* rhombohedral CuAl4 (space group R-3m): SevenNet-0 (machine-learned potential) (remark: doubtful: it relaxed to a cell whose proportions differ from the given one's by over 8%) V/N 15.5 A^3/atom
* tetragonal FrTl2Cl3 (space group I4/mmm): PET-MAD-S 1.6 (machine-learned potential) V/N 37.5 A^3/atom